At the rev-vdW-DF2 level, SnCdO2 [P4/nmm] shows a density of states within about 0.2 eV of the Fermi level of 0.187 states/eV per atom.